First-principles data

When Sr$_8$SiGe$_3$O$_{16}$ (P1) is calculated with DFT (PBEsol), the excess enthalpy over a mechanical mixture of P21/c Sr$_2$SiO$_4$ and P21/c Sr$_2$GeO$_4$ is 2.733 meV atom⁻¹.